{"compound": "single Mo adatom on Cu(111) with 0.25 ML Pb substituted into the top layer", "method": "DFT (PBEsol)", "remark": "not checked against measurements; the adatom is metastable, as it's lower once it enters or rearranges the surface; functionals disagree on its spin; the added element's arrangement is assumed", "lowest hopping diffusion barrier [eV]": 0.707}
{"compound": "Co/Mo(110) (single adatom, 1.5% biaxial compression)", "method": "DFT (PBEsol)", "remark": "not checked against measurements; functionals disagree on its spin", "lowest hopping diffusion barrier [eV]": 0.550}
{"compound": "a single Rh adatom on Ir(110)", "method": "DFT (PBEsol)", "remark": "the same calculation in r2SCAN+rVV10 missed its lab check on barriers", "lowest hopping diffusion barrier [eV]": 0.809, "hopping diffusion barrier along the second easiest direction [eV]": 1.605, "surface exchange barrier [eV]": 1.310}
{"compound": "a single Pd adatom on Ag(111)", "method": "DFT (PBEsol)", "remark": "the same calculation in r2SCAN+rVV10 missed its lab check on barriers", "lowest hopping diffusion barrier [eV]": 0.061}
{"compound": "single Mo adatom on W(110) with 0.25 ML Au substituted into the top layer", "method": "r2SCAN+rVV10", "remark": "not checked against measurements; the added element's arrangement is assumed", "lowest hopping diffusion barrier [eV]": 1.634, "surface exchange barrier [eV]": 0.976}
{"compound": "Mo/Ta(110) (single adatom, 1.5% biaxial compression)", "method": "r2SCAN+rVV10", "remark": "not checked against measurements", "lowest hopping diffusion barrier [eV]": 0.573}
{"compound": "Nb monomer on Co(0001)", "method": "RPBE", "remark": "the same calculation in r2SCAN+rVV10 missed its lab check on barriers", "lowest hopping diffusion barrier [eV]": 0.267}
{"compound": "a single Ru adatom on Ru(0001) with Ta in a quarter of its top layer", "method": "DFT (PBEsol)", "remark": "not checked against measurements; functionals disagree on its spin; the added element's arrangement is assumed", "lowest hopping diffusion barrier [eV]": 0.595}
{"compound": "Mo adatom on bare MgO(100)", "method": "HSE06//r2SCAN+rVV10", "remark": "the same calculation in r2SCAN+rVV10 missed its lab check on barriers", "lowest hopping diffusion barrier [eV]": 0.144}
{"compound": "W monomer on Pd(111)", "method": "DFT (PBEsol)", "remark": "the same calculation in r2SCAN+rVV10 missed its lab check on barriers", "lowest hopping diffusion barrier [eV]": 0.060}
{"compound": "Si monomer on Ti(0001)", "method": "RPBE", "remark": "the same calculation in r2SCAN+rVV10 missed its lab check on barriers", "lowest hopping diffusion barrier [eV]": 0.107}
{"compound": "single Ru adatom on Rh(111) covered by one pseudomorphic Ir layer", "method": "RPBE", "remark": "not checked against measurements; functionals disagree on its spin; the added element's arrangement is assumed", "lowest hopping diffusion barrier [eV]": 0.285}